Computed values

NaZr2VF11 in C2/m by r2SCAN+U -> mean Bader charge (Na) 0.92 e, mean Bader charge (Zr) 2.90 e, mean Bader charge (V) 1.68 e, mean Bader charge (F) -0.76 e
orthorhombic GeMgRh in Pnma by r²SCAN -> colour CIELAB (L*) 77, colour CIELAB (a*) 4, colour CIELAB (b*) 5, colour CIELAB (C*) 6